| Crystal | Symmetry | System | Method | Remark | Result |
|---|---|---|---|---|---|
| Co3PtCu4 | P2/m | -0.8% biaxial strain in the (001) plane | PET-OMat-S (machine-learned potential) | - | elastic strain energy 0.742 meV per atom; mean in-plane stress (negative in compression) -1.248 GPa |
| HfMg3Zr2 | #139 | (110) plane strained biaxially by -1% | PET-OMAD-S (machine-learned potential) | - | elastic strain energy 0.549 meV per atom; mean in-plane stress (negative in compression) -0.391 GPa |
| Mg2V2O7 | P-1 | +1% uniaxial strain along [010], other dimensions held | r2SCAN+rVV10 | - | elastic strain energy 0.522 meV per atom; σ (uniaxial, tension positive) 1.411 GPa |
| Pd5Pt2 | #12 | (001) plane strained biaxially by +2% | SevenNet-l3i5 (machine-learned potential) | - | elastic strain energy 7.614 meV per atom; mean in-plane stress (negative in compression) 3.758 GPa |
| Ge2O7Sr3 | #139 | [110] axis strained by +3%, remaining dimensions unchanged | MACE-MPA-0 (machine-learned potential) | - | elastic strain energy 8.877 meV per atom; σ (uniaxial, tension positive) 7.216 GPa |
| Lu2RhCuGe4 | Amm2 | -2% uniaxial strain along [010] | MACE-MPA-0 (machine-learned potential) | - | elastic strain energy 0.504 meV per atom; σ (uniaxial, tension positive) -0.489 GPa |
| AlLu3Ru2 | #123 | (001) biaxial strain, ε∥ = -3.6%, ε⊥ = 0 | PET-OMAD-S (machine-learned potential) | - | elastic strain energy 41.81 meV per atom; mean in-plane stress (negative in compression) -10.51 GPa |
| PtNi | Pmmn | +2% uniaxial strain along [001], other dimensions held | EAM (force field) | - | elastic strain energy 4.072 meV per atom; σ (uniaxial, tension positive) 5.093 GPa |
| Co4Fe2GeSi3 | #25 | ε_[001] = -1%, uniaxial | PET-OMat-S (machine-learned potential) | - | elastic strain energy 0.918 meV per atom; σ (uniaxial, tension positive) -2.488 GPa |
| Fe6GaGe | #187 | (0001) plane strained biaxially by -1% | PET-OMat-S (machine-learned potential) | - | elastic strain energy 2.501 meV per atom; mean in-plane stress (negative in compression) -3.490 GPa |
| Ir4MoNi2W5 | #8 | (001) plane strained biaxially by -2.4% | PET-OMAD-S (machine-learned potential) | - | elastic strain energy 21.02 meV per atom; mean in-plane stress (negative in compression) -10.40 GPa |
| K2Li2HfS4 | C2/m | +2.25% shear strain between [010] and [001] | PBEsol | - | elastic strain energy 0.509 meV per atom; shear stress τ 0.349 GPa |
| Cu3AuS2 | R32 | +1.5% uniaxial strain along [0001] | SevenNet-l3i5 (machine-learned potential) | - | elastic strain energy 0.456 meV per atom; σ (uniaxial, tension positive) 0.480 GPa |
| CoFePd6 | #123 | (001) plane strained biaxially by -1.5% | EAM (force field) | - | elastic strain energy 3.684 meV per atom; mean in-plane stress (negative in compression) -2.893 GPa |
| MnNi4Pt3 | #123 | (001) plane strained biaxially by -0.5% | PET-OMat-S (machine-learned potential) | not the ground state | elastic strain energy 0.442 meV per atom; mean in-plane stress (negative in compression) -1.109 GPa |
| AlRh2W | #123 | (100) plane strained biaxially by +1% | PET-OMat-S (machine-learned potential) | - | elastic strain energy 4.255 meV per atom; mean in-plane stress (negative in compression) 4.692 GPa |